Calculated properties

An ordered monolayer of the thiol C2H6S (R-SH → RS* + ½ H2, R = ethyl) on bare Cu(100) surface (2-molecule cell, 5.26 molecules/nm²) was studied in BEEF-vdW on rev-vdW-DF2 geometries (remark: this kind of calculation missed its lab check; without the metal adatoms that real thiolates bind; such changes were mostly too negative), where its change in work function after coating (Δφ) equals -1.76 eV.